Crystal  Case  Method  Remark  d(Hf–O) between the attacked and leaving atoms [Å]  Interatomic distance from the attacked Hf center to the Cl of the reacting molecule [Å]  Separation of the migrating hydrogen from the molecule-derived chlorine [Å]  d(O_leaving–H_transferred) [Å]
amorphous phase of HfO2  reaction Hf-O + HCl → Hf-Cl + H-O of one molecule with one Hf-O bond, at one 2.12 Å bond picked as typical, with the attacked Hf bonded to 6 O, and the leaving O to 4 Hf at angles of 89°, 102° and 137° to the bond, in the product  r²SCAN+rVV10  a learned potential made the glass; other bonds change too; the molecule falls apart with no barrier  3.00  2.42  2.66  1.02